* AlGaSbAs (space group Cm, #8), 4:4 superlattice: PBE (remark: doubtful) electron effective mass 0.15 m_e
* InScN$_2$ (space group P3m1, #156), 3:3 superlattice: PBE electron effective mass 0.19 m_e